| crystal | space group | system | method | remark | result |
|---|---|---|---|---|---|
| gallium monotelluride | No. 140 | face: (0 0 1) | a learned potential, on slabs that it relaxed and DFT didn't | - | ⟨γ⟩_Wulff (MLIP-relaxed slabs, not DFT-relaxed) 0.39 J/m^2; fractional contribution of the dominant facet family to the Wulff surface area, using MLFF-relaxed rather than DFT-relaxed slabs 25 %; equilibrium crystal shape (ECS) flatness (slabs relaxed by ML potential, not DFT) 1; elongation of the equilibrium crystal shape from slabs relaxed with a machine-learned potential rather than DFT 1.72; equilibrium morphology sphericity (slabs optimised by ML potential, not by DFT) 0.93; A({001})/A$_{total}$ in the Wulff construction (slabs relaxed by MLIP only, not DFT) 0.00 % |
| L12 MnNi3 | Pm-3m | (111) surface | r2SCAN | - | E$_{ads}$(F) from r2SCAN -0.852 eV |
| Sb$_3$O$_2$Se$_3$ | No. 139 | - | HSE06 | - | calculated smallest direct gap 0.13 eV; calculated E$_{gap}$ with SO coupling 0.07 eV |
| Gd$_{11}$InAl$_{20}$O$_{48}$ | No. 22 | (001) surface | r2SCAN | may be polar | surface energy σ 2.06 J/m^2 |
| PrY$_{11}$In$_{12}$S$_{36}$ | No. 6 | - | HSE06+D3 | 4f levels left out | calculated energy band gap 3.03 eV |
| In$_6$SnBr$_8$ | No. 148 | (10-10) surface | r2SCAN+rVV10 | - | surface energy σ 0.19 J/m^2 |
| Ta$_3$V$_7$Si$_6$ | No. 189 | (10-12) surface | r2SCAN | - | work function 4.43 eV |
| Zn$_8$P$_8$TeSe$_8$S$_{15}$ | No. 1 | - | r2SCAN+D4 | - | formation energy per atom -0.46 eV per atom |
| Tl$_2$HgSnSe$_4$ | No. 121 | - | r2SCAN+rVV10 | - | cell volume per atom 27.9 A^3/atom |
| CdAl$_2$Sb$_2$Te | No. 156 | - | DD-r2SCANH with spin-orbit coupling | - | calculated energy band gap 1.93 eV |
| Ba$_2$As | No. 139 | - | r2SCAN | - | magnetic moment per atom 0.00 μ_B/atom |
| Cs$_4$KLiGa$_2$F$_{12}$ | No. 166 | - | G0W0 with the Bethe-Salpeter equation (from r2SCAN) | - | calculated E$_g$^opt (G0W0+BSE) 9.46 eV; lowest G₀W₀-BSE excitation energy at Q = 0 9.47 eV; calculated E$_b$ of the optical-gap exciton 1.68 eV |
| Nb$_2$Te | No. 129 | - | r2SCAN with the coupling to phonons | - | r2SCAN Sommerfeld coefficient 13.64 mJ/(mol K²) |
| Zr$_3$Zn$_2$O | No. 213 | - | revTPSS | - | density 7.34 g cm⁻³; DOS at the Fermi level 0.79 per eV per atom |
| Hf2(CN2)N2 | P-3m1 | - | r2SCANh | - | calculated smallest direct gap 3.78 eV; calculated E$_{gap}$ with SO coupling 3.46 eV; density 8.23 g cm⁻³; energy above the convex hull of competing phases -38 meV/atom |
| barium copper tin sulfide | No. 152 | - | r2SCAN | - | formation energy per atom -0.97 eV per atom |
| Sc$_3$ZrSi$_8$ | No. 25 | - | r2SCAN | - | density 3.71 g cm⁻³; energy above the convex hull of competing phases 49 meV/atom; cohesive energy per atom 5.14 eV per atom; DOS at the Fermi level 0.30 per eV per atom |
| Al$_7$SbTe$_{16}$O$_{44}$ | No. 1 | - | r2SCANh | - | cell volume per atom 14.4 A^3/atom |
| Cs$_2$PbTe$_3$ | No. 12 | (001) surface | r2SCAN+rVV10 | - | surface energy σ 0.29 J/m^2 |
| SrLa$_4$Si$_3$O$_{13}$ | No. 173 | - | r2SCAN | - | formation energy per atom -3.56 eV per atom |
| cubic tantalum(IV) carbide | - | (100) surface | RPBE | - | RPBE-calculated hydrogen adsorption energy ΔE_H* 0.13 eV; energy of adsorption of OH (GGA-RPBE) -0.692 eV; ΔE_H* − ΔE_OH* from RPBE 0.83 eV |
| Zr$_4$O | No. 148 | (2-1-13) surface | PBEsol | - | surface energy σ 1.93 J/m^2 |
| ZrSi2 | Cmcm | dilute Ir solute | r2SCAN | - | solution enthalpy ΔH$_{sol}$ of iridium -0.03 eV; heat of solution of iridium at its solubility limit 1.72 eV; volume change per Ir solute atom 1.4 Å³ |
| ZrCoZn | No. 74 | - | r2SCAN | - | formation energy per atom -0.24 eV per atom |
| Li$_2$CdSb | No. 225 | (310) surface | r2SCAN+rVV10 | - | surface energy σ 0.59 J/m^2 |
| Ag3BiSe3 | R3c | (11-20) surface | r2SCAN+rVV10 | - | surface energy σ 0.44 J/m^2 |
| Fe$_3$Pt$_4$Ag | No. 123 | - | r2SCAN | - | shear elastic modulus 75 GPa; modulus of elasticity 200 GPa |
| BaLa$_2$ZnO$_5$ | No. 62 | - | r2SCAN | - | density 6.55 g cm⁻³; energy above the convex hull of competing phases 31 meV/atom; cohesive energy per atom 5.88 eV per atom |
| Ba$_6$Ru$_3$O$_{14}$ | No. 143 | (01-11) surface | r2SCAN | - | surface energy σ 0.41 J/m^2 |
| Bi6MoO12 | R-3 | - | DD-RSH-CAM with spin-orbit coupling | - | calculated E$_g$^dir − E$_g$ (DD-RSH-CAM) 0.27 eV |
| Ba$_2$ZnN$_2$ | No. 139 | - | r2SCAN | - | ionisation energy of a hydrogen-like donor 21.7 meV; effective donor Bohr radius a$_D$ 11.3 angstrom; ε$_{static}$ (point-charge screening) 28.3 |
| spinel Y2CdSe4 | Fd-3m | - | G0W0@r2SCAN (with r2SCAN's spin-orbit coupling added) | - | calculated spin-orbit-corrected G0W0 minimum direct gap 1.89 eV; smallest vertical gap minus band gap by single-shot GW including spin-orbit effects 0.00 eV |